DFT results

Formula & Symmetry & Functional & Mixing energy relative to Cd3Zn2Se5 and Cd3Zn2Te5 in the Cm structure [meV atom⁻¹] \\
\hline
Cd3Zn2TeSe4 & Cm & r2SCAN+D3(BJ)-ATM & 11.38 \\